Computed values

Q: What does r²SCAN + SOC give for mobile electrons in K2NaBP2 (C2/m)?
A: The Seebeck coefficient at 600 K (doping 1e+18 per cm³) is -696 μV/K, the Seebeck coefficient at 600 K (doping 1e+19 per cm³) is -498 μV/K, the Seebeck coefficient at 600 K (doping 1e+20 per cm³) is -302 μV/K and the Seebeck coefficient at 600 K (doping 1e+21 per cm³) is -120 μV/K.